According to r²SCAN on r²SCAN+rVV10 geometries, a surface Ru atom (bonded to H and 9 Ru; level with the adsorbate-free surface's top heavy atom; one of 2 alike) beside reacted MeCHO (split into C2H3O (on Ru) and H (on Ru)) on uncovered (0001) face of ruthenium (surface coverage 0.99 nm⁻²) (remark: other products may be lower) has a Bader charge on Ru in the ground state of 0.03 e and a net Bader charge of the core-ionized ruthenium atom, core-hole charge included of -0.25 e.